Computed values

crystal & space group & theory & plasma frequency of the conduction electrons [eV] \\
\hline
Mg3Zn & Cmcm & r²SCAN, from the optical spectrum & 6.25 \\